Computed values

LDA predicts that cubic perovskite cesium cadmium fluoride (remark: doubtful) has a hole effective mass (harmonic mean over directions) of 0.927 m_0.
PBEsol predicts that tetragonal lithium metathioborate (space group I-42d) has a hole effective mass (harmonic mean over directions) of 0.488 m_0.
r2SCAN gives tetragonal In$_2$Ga$_2$Al$_3$P$_7$ (space group I-4m2) (uniaxial strain ε = -3% along [001]) a hole effective mass (harmonic mean over directions) of 0.406 m_0.
revPBE predicts that Ba2SrTi3O9 (space group P4mm) has a hole effective mass (harmonic mean over directions) of 1.335 m_0.
PBEsol predicts that monoclinic TaNbO$_5$ (space group P2/m) (sheared by +0.75% between the [001] and [010] axes) has a hole effective mass (harmonic mean over directions) of 1.738 m_0, a strain energy of -0.657 meV/atom and a τ$_{shear}$ of 0.102 GPa.
PBEsol predicts that tetragonal ordered W$_{0.75}$Mo$_{0.25}$O$_3$ (space group I4mm) ((001) biaxial strain, ε = +1.2%) (remark: doubtful) has a hole effective mass (harmonic mean over directions) of 1.695 m_0.
GLLB-SC gives 8H-silicon carbide a hole effective mass (harmonic mean over directions) of 0.753 m_0. Experiment gives SiC (6H, P63mc) a hole mass of 1 m_e.
PBEsol gives tetragonal CaLa$_2$Se$_4$ (space group I-42d) (using the CaLa$_2$S$_4$ cell parameters) a hole effective mass (harmonic mean over directions) of 0.601 m_0.
PBE gives tetragonal InYAl$_2$N$_4$ (space group P-42m) a hole effective mass (harmonic mean over directions) of 1.391 m_0, a G$_{Hill}$ of 56.65 GPa, a Young's modulus (Voigt–Reuss–Hill average) of 150.5 GPa, a C$_{11}$ of 190.2 GPa and a C$_{12}$ of 120.4 GPa.
r2SCAN gives Ba3AlPO7 (space group P63mc) (remark: doubtful) a hole effective mass (harmonic mean over directions) of 1.398 m_0.
PBE gives t-hafnium oxide ((001) plane strained biaxially by +4.5%, remaining dimensions unchanged) (remark: doubtful) a hole effective mass (harmonic mean over directions) of 1.376 m_0.
PBEsol gives cubic MgTlH$_3$ (space group Pm-3m) a hole effective mass (harmonic mean over directions) of 0.398 m_0.
r2SCAN gives trigonal In$_4$YSc$_3$N$_8$ (space group P3m1) ((11-20) biaxial strain, ε = -2%) a hole effective mass (harmonic mean over directions) of 1.364 m_0, a strain energy of 6.179 meV/atom and an average in-plane stress (tensile positive) of -2.873 GPa.
LDA predicts that monoclinic InCu$_7$O$_4$ (space group C2/m) has a hole effective mass (harmonic mean over directions) of 1.462 m_0.
PBEsol gives tetragonal lanthanum tantalate (space group P4/mmm) (using the LuTaO$_4$ cell parameters) (remark: doubtful) a hole effective mass (harmonic mean over directions) of 1.008 m_0.
PBEsol gives monoclinic Sn$_2$HfSiO$_8$ (space group P2) (remark: doubtful) a hole effective mass (harmonic mean over directions) of 2.393 m_0.
LDA gives monoclinic ordered SnSe$_{1.25}$S$_{0.75}$ (space group Cm) (+4.5% [001] uniaxial strain, lateral dimensions fixed) a hole effective mass (harmonic mean over directions) of 0.894 m_0.
PBEsol predicts that GeSiO4 (space group Pc) (+1.5% uniaxial strain along [010], other dimensions held) has a hole effective mass (harmonic mean over directions) of 2.595 m_0, a strain energy of 0.352 meV/atom and an axial stress under uniaxial loading (tensile positive) of 0.625 GPa.
rVV10 gives Ga2B2N3As (space group Pmm2) a hole effective mass (harmonic mean over directions) of 1.511 m_0.
PBE gives orthorhombic Ba$_2$TiPbO$_6$ (space group Amm2) ((100) plane strained biaxially by +3.6%, remaining dimensions unchanged) a hole effective mass (harmonic mean over directions) of 1.345 m_0.
PBE predicts that a sheet of BiSbS$_3$ has a hole effective mass (harmonic mean over directions) of 0.692 m_0.
LDA gives rhombohedral BAlP$_2$ (space group R3m) a hole effective mass (harmonic mean over directions) of 0.344 m_0.
PBE predicts that monoclinic MgSn$_5$O$_6$ (space group Cm) has a hole effective mass (harmonic mean over directions) of 1.060 m_0.
rev-vdW-DF2 predicts that H12CuGeN2O6 (space group P-1) has a hole effective mass (harmonic mean over directions) of 2.462 m_0 and a maximum local spin moment of 0.576 μB.
PBEsol predicts that a sheet of ZrSSe (-1.6% in-plane biaxial strain) has a hole effective mass (harmonic mean over directions) of 0.183 m_0, a strain energy of 5.893 meV/atom and a mean in-plane 2D stress (positive = tensile) of -1.507 N/m.
rSCAN predicts that Zn4Te3S (space group P-43m) (-2.4% biaxial strain in the (001) plane, other dimensions held) has a hole effective mass (harmonic mean over directions) of 0.256 m_0.
LDA gives rhombohedral ordered Sc$_{0.2}$Ga$_{0.4}$Al$_{0.4}$N (space group R3m) (external pressure of 5 GPa) a hole effective mass (harmonic mean over directions) of 0.691 m_0.
PBE gives MgCd2Zn3O6 (space group P3m1) (+1% biaxial strain in the (0001) plane) a hole effective mass (harmonic mean over directions) of 0.538 m_0.
LDA predicts that orthorhombic CaTiO$_2$Se (space group Pmm2) (remark: doubtful) has a hole effective mass (harmonic mean over directions) of 1.735 m_0.
BLYP gives Mg2ZnO3 (space group P-3m1) (+2% biaxial strain in the (0001) plane, other dimensions held) (remark: doubtful) a hole effective mass (harmonic mean over directions) of 1.849 m_0.
PBE+D3(BJ) gives MgCdSn2O6 (space group R3) (+3.6% shear strain between [11-20] and [0001]) (remark: doubtful) a hole effective mass (harmonic mean over directions) of 2.253 m_0.
rSCAN gives trigonal HfSiC$_2$ (space group P3m1) (remark: doubtful) a hole effective mass (harmonic mean over directions) of 2.231 m_0.